crystal, space group, case, theory, remark, calculated band gap [eV]
indium chromium oxide (InCrO3), Pnma, "(100) face, film thickness 5.4 Å", PBEsol+DMFT, not the ground state, 1.3
Ir3Zn7 intermetallic, C2/m, "(100) face, film thickness 20.0 Å", DFT-PBEsol, -, 0.0
rubidium sodium iridium chloride (Rb2NaIrCl6), P-3m1, "(11-20) face, film thickness 14.0 Å", BLYP, -, 1.8
Cu4Ni2InSn intermetallic, Imma, -, HISS, -, 0.0
SbTeBr, P3m1, -, DFT (LDA), -, 0.7
RhCu3, I4/mmm, "(100) surface, 5.5 Å film", PBEsol+DMFT, -, 0.0
Mg3PtAu2 intermetallic, P4/mmm, "(110) face, film thickness 4.5 Å", HSE12s, -, 0.0
Cs2N3Br, P4/mbm, "(100) face, film thickness 6.3 Å", HSEsol, -, 4.8